Computed values

1. orthorhombic Cs$_{2}$AlH$_{3}$ (space group Cmcm): r²SCAN net magnetic moment 0.00 μB per atom
2. triclinic KC$_{2}$N$_{3}$ (space group P1): r²SCAN net magnetic moment 0.00 μB per atom